Simulation summary

crystal & case & functional & remark & result \\
\hline
H interstitial in amorphous In-Si-O (In:Si = 14:1) & mean over samples, Fermi level at the conduction band minimum, against ½H2 & hybrid DFT (HSE06) & a learned potential made the glass; not checked against measurements & formation energy of the energetically most favourable site, charge +1 -1.54 eV; defect formation energy at the lowest-energy site (q = -1, only the hydride counted for q = -1) 1.16 eV \\
H interstitial in 4:1:1 (In:Ga:Sn) amorphous In-Ga-Sn oxide & mean over samples, Fermi level at the conduction band minimum, against ½H2 & DFT (r2SCAN) & a learned potential made the glass; not checked against measurements & formation energy of the energetically most favourable site, charge +1 -1.67 eV; defect formation energy at the lowest-energy site (q = -1, only the hydride counted for q = -1) 1.23 eV \\
interstitial H in amorphous In-Al-Zn oxide (In:Al:Zn = 3:1:2) & mean over samples, Fermi level at the conduction band minimum, against ½H2 & DFT (r2SCAN) & a learned potential made the glass; not checked against measurements & formation energy of the energetically most favourable site, charge +1 -1.25 eV; defect formation energy at the lowest-energy site (q = -1, only the hydride counted for q = -1) 0.87 eV \\
H interstitial in 3:1:2 (In:Si:Zn) amorphous In-Si-Zn oxide & 145-atom sample no. 4, Fermi level at the conduction band minimum, against ½H2 & HISS & a learned potential made the glass; not checked against measurements; includes a lasting rearrangement of the glass & ΔEf of OH adjacent to two trapped electrons at its lowest-energy site (q = -1) -0.30 eV \\
amorphous SnO2 containing an H_i defect & 156-atom sample no. 5, Fermi level at the conduction band minimum, against ½H2 & DFT (r2SCAN) & a learned potential made the glass; not checked against measurements; the trap may ionise in a larger cell & ΔEf of OH adjacent to two trapped electrons at its lowest-energy site (q = -1) -0.23 eV \\
H interstitial in 3:1:2 (In:W:Zn) amorphous In-W-Zn oxide & 155-atom sample no. 1, Fermi level at the conduction band minimum, against ½H2 & DD-PBE0 & a learned potential made the glass; not checked against measurements & formation energy of the energetically most favourable site, charge +1 -0.17 eV; defect formation energy at the lowest-energy site (q = -1, only the hydride counted for q = -1) -0.19 eV \\
H interstitial in amorphous In-Hf-O (In:Hf = 5:1) & 155-atom sample no. 6, Fermi level at the conduction band minimum, against ½H2 & DD-PBE0 & a learned potential made the glass; not checked against measurements; includes a lasting rearrangement of the glass & ΔEf of OH adjacent to two trapped electrons at its lowest-energy site (q = -1) -0.09 eV \\
H interstitial in amorphous Sn-Zn-O (Sn:Zn = 1:1) & 155-atom sample no. 3, Fermi level at the conduction band minimum, against ½H2 & hybrid DFT (HSE06) & a learned potential made the glass; not checked against measurements; includes a lasting rearrangement of the glass & ΔEf of OH adjacent to two trapped electrons at its lowest-energy site (q = -1) -0.50 eV \\
H interstitial in 4:1:1 (In:Sn:Zn) amorphous In-Sn-Zn oxide & 150-atom sample no. 3, Fermi level at the conduction band minimum, against ½H2 & HSE06 (relaxed in HSE06) & a learned potential made the glass; not checked against measurements; includes a lasting rearrangement of the glass & ΔEf of OH adjacent to two trapped electrons at its lowest-energy site (q = -1) 0.41 eV \\
H interstitial in 1:3:2 (In:Ga:Zn) amorphous In-Ga-Zn oxide & 168-atom sample no. 2, Fermi level at the conduction band minimum, against ½H2 & DD-PBE0 & a learned potential made the glass; not checked against measurements; includes a lasting rearrangement of the glass & ΔEf of OH adjacent to two trapped electrons at its lowest-energy site (q = -1) -0.24 eV \\
oxygen vacancy in amorphous In–Ga–O (In:Ga = 1:2) & 180-atom sample no. 6, Fermi level at the conduction band minimum, against ½O2 & HISS & a learned potential made the glass; not checked against measurements & formation energy of the energetically most favourable site, charge +2 3.35 eV \\
H interstitial in amorphous Sn-Zn-O (Sn:Zn = 1:2) & 154-atom sample no. 1, Fermi level at the conduction band minimum, against ½H2 & DD-PBE0 & a learned potential made the glass; not checked against measurements; includes a lasting rearrangement of the glass & ΔEf of OH adjacent to two trapped electrons at its lowest-energy site (q = -1) -0.67 eV \\